Calculated properties

| compound | symmetry | case | functional | result |
|---|---|---|---|---|
| GaAs | No. 216 | ordered alloy with cadmium at a site fraction x = 1/8 on the gallium sublattice, charge-neutral Ga7CdAs8 cell with F-43m symmetry, under [111] uniaxial tensile stress, remaining stresses zero | DFT (PBEsol) | true tensile stress (at 1% tensile strain) 0.90 GPa; true tensile stress (at 2.5% tensile strain) 2.27 GPa; true tensile stress (at 5% tensile strain) 4.57 GPa; true tensile stress (at 7.5% tensile strain) 6.81 GPa; true tensile stress (at 10% tensile strain) 8.87 GPa; true tensile stress (at 12.5% tensile strain) 10.5 GPa |
| AlN | No. 186 | ordered alloy with iron at a site fraction x = 1/8 on the aluminum sublattice, wurtzite-type, uncharged Al7FeN8 cell in space group P3m1, [0001] tensile loading with all other stresses relaxed to zero | r2SCAN meta-GGA | true tensile stress (at 15% tensile strain) 40.9 GPa; true tensile stress (at 17.5% tensile strain) 40.0 GPa |